formula  case  theory  remark  hydrogen binding energy with respect to interstitial H 5.8 Å into amorphous InGaZn4O7 (positive = bound), Fermi level at the valence-band maximum of amorphous InGaZn4O7 [eV]  binding energy versus interstitial H 5.8 Å into amorphous InGaZn4O7, positive if bound, EF at the center of the a-InGaZn4O7 band gap [eV]
N on O's site with added H near the interface of amorphous HfO2 on amorphous InGaZn4O7  6.7 Å into the amorphous InGaZn4O7 from interface 1  HSE06  one site in one model; includes a wider rearrangement of the stack; the passivant doesn't stay bonded at the defect; its depth differs with its charge; not checked against measurements  0.46  0.49